First-principles data

compound & symmetry & system & theory & remark & substitution energy [eV] \\
\hline
MgHg2Zn2Se5 & I-4m2, #119 & Cd dopant on a Mg site (Cd(Mg)), on 1 of 5 sublattice sites & r²SCAN+D3(BJ)-ATM+SOC & doubtful: it includes the strain energy of another functional's geometry & 1.44 \\
ScTe & P63/mmc, #194 & In dopant on a Sc site (In(Sc)), on 1 of 16 sublattice sites & DFT-LDA & doubtful: it includes the strain energy of another functional's geometry & 2.51 \\
Hf3CSb & Cmcm & O substituting for C, 1 in 6 & r2SCAN meta-GGA & - & -2.44 \\
layered perovskite Sr2RuO4 & I4/mmm, #139 & Cl dopant on an O site (Cl(O)) (next to 1 Ru), on 1 of 20 sublattice sites & r²SCAN+rVV10 & - & 1.22 \\
MgZr2As2 & P4/mbm, #127 & W dopant on a Zr site (W(Zr)), on 1 of 12 sublattice sites & GGA-PBEsol & - & 3.12 \\
Ca3Mg7Zn2 & R-3m, #166 & Au dopant on a Zn site (Au(Zn)), on 1 of 8 sublattice sites & r2SCAN meta-GGA & - & -1.18 \\
RbFeSe2 & C2/c, #15 & Cl dopant on a Se site (Cl(Se)), on 1 of 16 sublattice sites & r²SCAN+rVV10 & doubtful: it includes the strain energy of another functional's geometry & -0.61 \\
FeRhNi6 & P4/mmm, #123 & Ru dopant on a Fe site (Ru(Fe)), on 1 of 4 sublattice sites & GGA-PBEsol & - & 0.89 \\
chalcopyrite ZnSnAs2 & I-42d & Si substituting for Sn, 1 in 8 & SG4 & - & 0.10 \\
ZnAl3 & C2/m, #12 & Ga dopant on a Zn site (Ga(Zn)), on 1 of 9 sublattice sites & HSE06 hybrid DFT & - & 0.01 \\
MnCO3 & P2/c, #13 & B dopant on a C site (B(C)), on 1 of 6 sublattice sites & r2SCAN meta-GGA & not the ground state & -2.27 \\
Rb2Cu2TiS4 & P42/mcm & Hf substituting for Ti, 1 in 4 & HSE06 hybrid DFT & - & -0.03 \\
Rb4Cl3Br & I4/mmm, tetragonal & substitutional K impurity at the Rb site (next to 2 Br and 4 Cl), 1 in every 16 substituted & HSE06 hybrid DFT & - & 0.01 \\
ScFeCo2Sb2 & Pmn21, #31 & Pd dopant on a Co site (Pd(Co)) (next to 1 Fe, 4 Sb and 3 Sc), on 1 of 8 sublattice sites & r2SCAN meta-GGA & - & -0.95 \\
Ba2Cu6P3 & P-62m, #189 & Ca dopant on a Ba site (Ca(Ba)), on 1 of 6 sublattice sites & mBEEF & doubtful: it includes the strain energy of another functional's geometry & 1.01 \\
Y4Ir2Pd & R-3m, #166 & Zr dopant on an Y site (Zr(Y)) (7-fold site), on 1 of 16 sublattice sites & r2SCAN meta-GGA & - & 0.27 \\
Cd3ZnS3Te & R3m, #160 & Se dopant on a Te site (Se(Te)), on 1 of 4 sublattice sites & WC & doubtful: it includes the strain energy of another functional's geometry & -0.66 \\
Pt2Ge & I4/mmm, #139 & Bi dopant on a Ge site (Bi(Ge)), on 1 of 8 sublattice sites & MACE-MPA-0 (machine-learned potential) & - & 1.61 \\
Sc2CrPt9 & P4/mmm, #123 & Ta dopant on a Sc site (Ta(Sc)), on 1 of 4 sublattice sites & GGA-PBEsol & - & 1.00 \\
HfZr3Sb2As2 & P3m1 & Bi substituting for As (next to 6 Zr), 1 in 8 & r²SCAN+SOC & - & 2.56 \\
BaZn5 & Cmcm, #63 & Ga dopant on a Zn site (Ga(Zn)) (site 2 of 3), on 1 of 20 sublattice sites & r2SCAN meta-GGA & - & -0.21 \\
HfAuIn & P-6m2, #187 & Ge dopant on an In site (Ge(In)), on 1 of 12 sublattice sites & TM & doubtful: it includes the strain energy of another functional's geometry & -0.41 \\
Sc3HfC2S2 & P3m1 & Se substituting for S (next to 3 Hf and 3 Sc), 1 in 8 & PET-MAD-S 1.6 (machine-learned potential) & - & 0.81 \\
La2Pt3AgGe4 & C222, #21 & Zn dopant on a Ge site (Zn(Ge)) (site 3 of 3), on 1 of 12 sublattice sites & r²SCAN+SOC & doubtful: it includes the strain energy of another functional's geometry & 0.63 \\